DFT results

Q: What does r2SCAN+rVV10 give for Cs2Te5 (Cmcm)?
A: The shear elastic modulus is 8 GPa and the Young's modulus (Y) is 21 GPa.

Q: What does HSE06+D3 give for orthorhombic Tb2Se3 (terbium sesquiselenide) (Pnma) (remark: 4f moments left out)?
A: The magnetic moment is 0.00 Bohr magnetons per atom.